First-principles data

With r²SCAN+U, we obtain for SrFe2SiO5 (P63) a cell volume per atom of 13.4 Å³/atom.
With r²SCAN+U+rVV10, we obtain for CuCoO₅As (Pnnm) a theoretical density of 4.47 g/cc and a formation energy with respect to competing phases of 69 meV atom⁻¹.
With r²SCAN, we obtain for Cu₅Zr₃ (P2₁) a formation energy per atom of -0.14 eV/atom.
With r²SCAN, we obtain for BeSr₂Si₂O₇ (P4̄2₁m) a cell volume per atom of 12.5 Å³/atom.
With r²SCAN+rVV10, we obtain for AuRbBr₃ (C2/m) a calculated bandgap energy of 0.42 eV.
Calculations on Zn₂Ag₂SiO₅ (P1̄) with r²SCAN yield a formation energy per atom of -1.60 eV/atom.
With r²SCAN+U, we obtain for V₂AlO₄ (C2/m) a shear modulus G of 91 GPa and an elastic modulus (E) of 238 GPa.
Calculations on Ir₂NiFe (112) (I4̄m2) with r²SCAN yield an E_vac − E_F of 5.24 eV.